Calculated properties

* half-Heusler NbCoSn, +1.5% biaxial strain in (001), no Poisson relaxation: GW (G0W0 from PBE) calculated band gap 0.86 eV
* CuAlO2 (P4mm): PBE density 4.601 g/cm³, lattice constant a 3.632 Å, mean distance from the Al site to its 4 nearest neighbours 1.818 Å; vs expt.: CuAlO2 (rhombohedral, R-3m): density = 5.104 g/cm³ (X-ray)
* In2GaAlO6 (R3, No. 146), under uniaxial strain of +3% in the [0001] direction: HSE06@PBE calculated smallest direct gap 3.373 eV
* AgCuS2 (P21/c), +1.5% biaxial strain in the (001) plane: PBE density of states within about 0.2 eV of the Fermi level 0.396 states/eV per atom, energy relative to the unstrained cell 1.838 meV/atom, mean in-plane stress, positive in tension 1.044 GPa
* MoWO6 (P4mm, No. 99), (110)-plane biaxial strain: -1.2%: WC (remark: doubtful: the cells may differ in a second way, such as a distortion that only some of them made, so their differences needn't come from the stated change) energy relative to the unstrained cell 5.119 meV/atom
* monoclinic Ag2Te, under +3% shear between [010] and [100]: r2SCAN (remark: doubtful) density of states within about 0.4 eV of the Fermi level 0.040 states/eV per atom
* CaHfPt2 (Amm2, No. 38): vdW-DF-C09 density of states within about 0.2 eV of the Fermi level 0.505 states/eV per atom, mean Fermi velocity 4.549 10⁵ m/s
* TaVW2 (Pmmm, No. 47): r2SCAN calculated band gap 0.00 eV
* Zn2SeTe (P3m1, No. 156): PBEsol bulk modulus 57 GPa
* InBN2 (Aem2, No. 39): rev-vdW-DF2 electron effective mass 0.48 electron masses
* In2NP (P-3m1, No. 164): PBEsol density of states within about 0.2 eV of the Fermi level 0.382 states/eV per atom
* ScSnSbTe4, 2D sheet: MACE-MPA-0 (machine-learned potential) mean in-plane Young's modulus of the sheet 60.50 N/m
* GaAlB2N4 (Cm): TPSS electron effective mass 0.61 electron masses
* CsKPb2Br6 (P4/mmm): PBEsol electron effective mass 0.20 electron masses
* PbPS3, 2D sheet: HSE06 electron affinity 3.83 eV
* RbOH (Cmcm, No. 63): PBE (remark: without LO-TO splitting) highest zone-center phonon 3704 cm⁻¹